First-principles data

rhombohedral ordered Ga0.5Al0.5P (space group R3m, rhombohedral), neutral Ga-on-Al antisite (site 1 of 2), under -2.4% of biaxial strain in the (0001) plane ({111} on the underlying cubic axes), 32-atom cell, from the pure elements
functional: vdW-DF-cx
remark: doubtful: it includes the strain energy of another functional's geometry
E_form: 0.45 eV

hexagonal ScBC (space group P6_3/mmc, hexagonal), neutral missing B atom, 24-atom cell, from the pure elements
functional: PBEsol
E_form: 2.46 eV

Be5ZnO6 (space group Cm), neutral O interstitial, 36-atom cell, from the pure elements
functional: r2SCAN
E_form: 2.19 eV

HfZrTi2Si8 (space group Amm2), neutral Si vacancy (site 6 of 6), 36-atom cell, from the pure elements
functional: PET-MAD-S 1.6 (machine-learned potential)
E_form: 1.58 eV

rhombohedral lanthanum oxyfluoride (space group R-3m, rhombohedral), neutral missing F atom, 24-atom cell, from the pure elements
functional: PBEsol
E_form: 6.32 eV

rhombohedral YSc5In2N8 (space group R3m, rhombohedral), neutral missing In atom (site 2 of 2), 48-atom cell, from the pure elements
functional: r2SCAN
E_form: 5.60 eV

tetragonal Ta2TiC3 (space group I4/mmm, tetragonal), neutral missing Ta atom, 30-atom cell, from the pure elements
functional: PET-OMat-S (machine-learned potential)
E_form: 4.86 eV

trigonal PdPtSbBi (space group P3m1, trigonal), neutral Pt-on-Bi antisite, 36-atom cell, from the pure elements
functional: MACE-MPA-0 (machine-learned potential)
E_form: 1.30 eV